DFT results

HSE06@PBE run on InGa2PAs2 [Imm2], (100) surface, 4.1 Å film finished: computed lowest direct bandgap = 2.514 eV
PBE run on Al, (111) face, 9.3 Å thick finished: nearest-neighbor distance averaged over all atoms = 2.847 Å, film thickness t from the outermost nuclear positions = 7.004 Å, separation of the closest pair of atoms = 2.842 Å
HSEsol run on orthorhombic ordered Mg₀.₂₅Zn₀.₇₅F₂ [Immm, no. 71] finished: computed largest energy gap near the Fermi level = 6.548 eV, computed electronic gap between occupied and empty levels = 6.548 eV
SevenNet-0 (machine-learned potential) run on Li4MgZnSiGeO8 [Pm] finished: E_f = -2.27 eV/atom